r²SCAN+rVV10 run on Cl4IrK (C2/c) finished: electrons per atom (filled shells, K 3p) = 6.0, band centre from the valence band top (filled shells, K 3p) = -12.81 eV, electrons per atom (filled shells, Ir 5d) = 7.4, band centre from the valence band top (filled shells, Ir 5d) = -2.19 eV, electrons per atom (filled shells, Cl 3p) = 5.4, band centre from the valence band top (filled shells, Cl 3p) = -3.22 eV
r²SCAN run on BGa2Ir2Sr (P4/mmm) finished: absorption of a small sphere in water (400 to 700 nm) = 13 μm²/μm³, absorption of a small sphere in water (700 to 1350 nm) = 6.2 μm²/μm³
r²SCAN run on LiN8NdP4 (Pnma) finished: elastic constant (C11) = 268 GPa, elastic constant (C12) = 87.2 GPa, elastic constant (C13) = 107 GPa, elastic constant (C22) = 344 GPa, elastic constant (C23) = 73.0 GPa, elastic constant (C33) = 328 GPa
r²SCAN run on LaMoP2Ru (I-4m2) finished: states at the Fermi level = 0.65 per eV per atom